Relaxed structures from a DFT study of the gas-phase ligand exchange GeCl4 + In(CH3)3 → GeCl3CH3 + In(CH3)2Cl

They can include metastable forms and fragments. Learned potentials proposed many of the starting structures.

The products' complex (3 C, 4 Cl, 1 Ge, 9 H and 1 In atoms, singlet), relaxed in ωB97X-D3(BJ):
18
pbc="F F F"
Cl -0.523 -2.068 0.214
Ge 2.382 0.239 0.178
Cl 2.324 -0.632 -1.748
Cl 3.976 1.651 0.175
Cl 0.619 1.498 0.354
In -1.625 -0.058 -0.482
C 2.537 -0.974 1.648
H 1.663 -1.638 1.655
H 3.462 -1.555 1.521
H 2.59 -0.389 2.576
C -2.829 0.661 1.115
H -3.771 0.092 1.163
H -3.07 1.727 0.996
H -2.289 0.514 2.062
C -1.398 0.207 -2.576
H -1.814 -0.665 -3.103
H -1.906 1.115 -2.931
H -0.327 0.274 -2.816
